DFT results

Crystal; Space group; Case; expt.; Theory; Result
Y3InN; Pm-3m; -; -; r2SCAN meta-GGA; phonon-limited resistivity at 300 K 25 μΩ cm
Cs2SrTa2O7; C2/c; -; -; HSE06 hybrid DFT; calculated band gap 5.7 eV
tetragonal copper(II) chromite; I4_1/amd; -; formation enthalpy = -1293 kJ/mol (298 K); r2SCAN+U; formation energy -1.9 eV per atom
TlAgTe; Pnma; -; -; r2SCAN+rVV10; "lowest optical vibration at Γ 22 cm⁻¹; highest vibration at Γ, with the longitudinal shift 137 cm⁻¹"
LaAuCd; P-62m; (0001) surface; -; r2SCAN meta-GGA; surface energy 1.0 J/m²
CaSc2S4; P21/m; temperature: 300; -; Boltzmann equation in PET-MAD, on a structure that the potential relaxed and DFT didn't; "mean lattice thermal conductivity at 300 K by the Boltzmann equation in a learned potential 4.31 W/(m K); lattice thermal conductivity in its best direction at 300 K by the Boltzmann equation in a learned potential 6.92 W/(m K); lattice thermal conductivity in its worst direction at 300 K by the Boltzmann equation in a learned potential 1.92 W/(m K); ratio of the best direction's lattice thermal conductivity to the worst's at 300 K by the Boltzmann equation in a learned potential 3.61; mean lattice thermal conductivity with one isotope of each element at 300 K by the Boltzmann equation in a learned potential 4.34 W/(m K); mean width of the phonons, as a share of their frequency, at 300 K by the Boltzmann equation in a learned potential 1.5 %"
TcN; P63/mmc; -; -; r2SCAN meta-GGA; magnetic moment 0.0 μB per atom
CaAu4Cd2; I4/mmm; -; -; r2SCAN+rVV10; formation energy -0.5 eV per atom
CaTeBrF; P4/nmm; -; -; r2SCAN+rVV10; "least plasma energy over polarisations 0.01 eV; share of sunlight that a flat surface absorbs 66 %; plasmonic quality −ε1/ε2 at 1550 nm 5.42; reflectance at 1550 nm 66 %; contrast of the reflectance between polarisations at 1550 nm 83 points"
YIr2Al; R-3m; -; -; DFT (PBEsol); volume 17 Å³ per atom
In2S3; Ia-3; -; In2S3 (β, I41/amd): static permittivity = 13.5 (300 K, n-type); r2SCAN+rVV10; static dielectric constant 16
RbBi2F7; Cmm2; -; -; DFT (PBE); formation energy -2.5 eV per atom